First-principles data

## monoclinic Ga2O3, complex formed by a C atom occupying an O lattice site and a Li atom occupying a Ga lattice site, charge +1, spin 1/2, on the Ga site with 6 O at a mean 2.00 Å and the O site with 4 Ga at a mean 2.01 Å, about Cs symmetry, nucleus: Ga with 5 O at 1.91 to 2.00 Å, 3.41 Å from the atom with the most spin, mean of 2 alike
DD-PBE0 on HSE06 geometries results
remark: this charge is never the stable one
nuclear quadrupole coupling constant (NQCC) of gallium-69: 38.8 MHz
Voronoi atomic spin population ρ: 0.004 electrons

## hexagonal GaN, complex formed by a Cd atom occupying a Ga lattice site and a Mg atom occupying a Ga lattice site, charge -1, spin 1/2, about Cs symmetry, nucleus: Ga with 4 N at 1.91 to 1.95 Å, 1.91 Å from the atom with the most spin, mean of 2 alike
DD-PBE0 on HSE06 geometries results
nuclear quadrupole coupling constant (NQCC) of gallium-69: 8.34 MHz
Voronoi atomic spin population ρ: -0.005 electrons

## monoclinic InGaZnO4 (P2/m), complex formed by a W atom occupying an In lattice site and antisite Zn on the Ga sublattice, Ga and Zn ordered in rows, charge 0, spin 1, on the In site with 6 O at a mean 2.19 Å, about Cs symmetry, nucleus: Ga with 5 O at 1.86 to 2.16 Å, 3.6 Å from the atom with the most spin
DD-PBE0 on HSE06 geometries results
remark: sensitive to the k-mesh
nuclear quadrupole coupling constant (NQCC) of gallium-69: 15.1 MHz
Voronoi atomic spin population ρ: 0.001 electrons